Computed values

* SiC (F-43m, cubic), (111) ISF, in-plane biaxial strain of +2% (positive = tensile): LDA on r²SCAN geometries (remark: not checked against measurements) fault energy per unit area 22.4 mJ/m²